Compound; Space group; Theory; Remark; E_f [eV per atom]; experimental value
Ga2AsSb; P3m1, trigonal; DFT-PBE; doubtful: it includes the strain energy of another functional's geometry; -0.21; -
ZrMo5N6; C2/m, monoclinic; SCAN; doubtful: it includes the strain energy of another functional's geometry; -0.67; -
SnS2; I-42d; PET-OMAD-S+D3(BJ) (machine-learned potential); -; -0.44; SnS2 (P-3m1): formation enthalpy -167 kJ/mol (298 K)
K2TaNbO6; P4/mmm, tetragonal; DFT (LDA); -; -2.95; -